crystal, case, theory, remark, Sn 3d XPS chemical shift vs. Sn on the Ge site (q = 0) [eV], initial-state contribution to the Sn 3d core-level shift relative to substitutional Sn on the Ge site in charge state 0 [eV], Sn 3d XPS shift due to final-state effects (referenced to tin substituting for germanium in the 0 charge state) [eV]
diamond-cubic Ge, "Sb(Ge)–Sn(Ge) pair, at the measured lattice, charge +1, atom: Sn with 3 Ge at 2.58 Å and 1 Sb at 2.76 Å, part of the defect", r²SCAN ΔSCF, "such values missed their lab check, which had only other elements; one k-point can split like atoms by about 0.3 eV", 0.42, 0.43, -0.01